| compound | space group | system | method | result |
|---|---|---|---|---|
| orthorhombic PbSn3Co2 | Fmm2 | using the Rh2Sn3Pb cell parameters | DFT (PBEsol) | density of states within about 0.2 eV of the Fermi level 0.653 states/eV per atom; shear modulus (Hill average) 36.37 GPa; Young's modulus (Hill average) 92.91 GPa; Poisson's ratio (Hill average) 0.277; longitudinal speed of sound in a polycrystal 3.532 km/s; transverse speed of sound in a polycrystal 1.960 km/s |
| orthorhombic In4AuCoSr2 | Amm2 | - | vdW-DF3-opt1 | density of states within about 0.2 eV of the Fermi level 0.625 states/eV per atom |
| tetragonal GaAu3Sr | P4/nmm | - | GAM | density of states within about 0.2 eV of the Fermi level 0.287 states/eV per atom |
| Ru4Ni5Pt | Amm2 | on the lattice of Co4Ni5Pt | HSE06 hybrid DFT | density of states within about 0.2 eV of the Fermi level 0.708 states/eV per atom |